Simulation summary

At the r²SCAN level, an O atom (bonded to 1 In, 1 Ga and 1 Zn; 3.86 Å from the defect) at interstitial H (charge -1; as a hydroxyl; nearest metals Zn at 2.3 Å, Zn at 2.4 Å, Ga at 3.0 Å, In at 3.0 Å and Zn at 3.0 Å) in reduced-density amorphous InGaZnO4 (ρ = 5.53 g cm⁻³) (remark: not checked against measurements; a learned potential made the glass; metals trap two of the electrons, and in HSE06 such forms are almost never as stable as charge +1; includes a lasting rearrangement of the glass; without the cell's charged background, about 0.2 eV higher per unit of positive charge; with the core hole its sign may differ) shows an initial-state O 1s core-level shift (CLS) from the mean O binding energy in the defect-free film of -0.12 eV and an O 1s BE shift (initial state only, same atom, defective minus pristine) of -0.32 eV.